First-principles data

At the r2SCAN meta-GGA level, Ti3CuC [Cmcm] shows a 3d orbital population per Ti atom (occupied states) of 2.9, a Ti 3d-band center vs. EF (occupied states) of -1.83 eV, a 3d orbital population per Cu atom (occupied states) of 9.6, a Cu 3d-band center vs. EF (occupied states) of -3.58 eV, a 2p orbital population per C atom (occupied states) of 3.4 and a C 2p-band center vs. EF (occupied states) of -3.40 eV.
At the r2SCAN+rVV10 level, Tl3La2MnS6 [C2/m] shows an average volume per atom of 26.1 Å3/atom.
According to HSE06 hybrid DFT, Rb2PuO5 [P4/mmm] has a theoretical smallest direct band-gap energy Eg,dir of 2.36 eV.
According to HSE06 hybrid DFT, Na2CoTeO6 [Cc] has a theoretical band gap of 3.22 eV.
According to r2SCAN meta-GGA, Y3Rh2PtZn3 [P-62m] has an interband part of Im ε(ω) at a photon energy of 0.5 eV of 66, an interband part of Im ε(ω) at a photon energy of 0.75 eV of 51, an interband part of Im ε(ω) at a photon energy of 1 eV of 38, an interband part of Im ε(ω) at a photon energy of 1.25 eV of 45, an interband part of Im ε(ω) at a photon energy of 1.5 eV of 24 and an interband part of Im ε(ω) at a photon energy of 2 eV of 18.
At the r2SCAN+U+rVV10 shifted to the HSE06 gap level, KNiRhBr6 [P312] shows an ordinary-ray index of refraction at a wavelength of 589 nm of 2.21 and a refractive index nc at 589 nm of 2.06.
At the r2SCAN meta-GGA level, LaMgPtAu [R3m] shows a size of the Mg NMR quadrupolar coupling CQ of 12.3 MHz and a highest ν_NQR(Mg) of 3.68 MHz.
According to r2SCAN meta-GGA, LuRh3C [Pm-3m] has a shear modulus μ of 90.5 GPa, a Young's modulus of 239 GPa, a negative ratio of transverse to axial strain of 0.32, a mass density of 11.8 g/cc, a bulk modulus of elasticity of 224 GPa and an elastic anisotropy (universal index) of 0.01.
At the r2SCAN meta-GGA level, Nb14SnSb [Cmmm] shows a 5s orbital population per Sb atom (occupied states) of 1.4, a Sb 5s-band center vs. EF (occupied states) of -10.81 eV, a 5p orbital population per Sb atom (occupied states) of 3.3 and a Sb 5p-band center vs. EF (occupied states) of -4.31 eV.
At the r2SCAN+rVV10 level, defect chalcopyrite mercury gallium telluride shows a 5d orbital population per Hg atom (occupied states) of 10, a VBM-referenced center of mass of the occupied Hg 5d partial DOS of -6.90 eV, a 4s orbital population per Ga atom (occupied states) of 1.2, a VBM-referenced center of mass of the occupied Ga 4s partial DOS of -7.01 eV, a 4p orbital population per Ga atom (occupied states) of 1.9 and a 5s orbital population per Te atom (occupied states) of 1.7.
At the r2SCAN meta-GGA level, Nb4SnGeB2 [P-6m2] shows a bulk elastic modulus of 174 GPa.
According to r2SCAN+U, Mg14MnVO16 [Pmmm] has a largest on-site spin moment (sphere-integrated) of 4.14 Bohr magnetons.
According to r2SCAN meta-GGA, La3ZnGe2 [Pnma] has a Js of 0.073 T and a spin polarization at EF of 72 %.
According to r2SCAN+U+rVV10, HgMnCl4 [R-3m] has an in-plane (ab) hole effective mass of 2.1 m_e.
According to r2SCAN meta-GGA, Ag2ZnSn [P4/mmm] has a spectral extent of optical hyperbolicity of 0.00 eV and a mean interband ε″ (800–2500 nm) of 41.
At the r2SCAN+rVV10 shifted to the HSE06 gap level, Ca3Te2S [P-3m1] shows a n(0) of 2.36, an electronic part of the relative permittivity (εel) of 5.57, a 589 nm refractive index of 2.51, a zero-frequency electronic birefringence Δn(0) of 0.010, an optical birefringence at 589 nm of 0.003 and an E_onset (direct absorption, α = 1/μm) of 3.23 eV.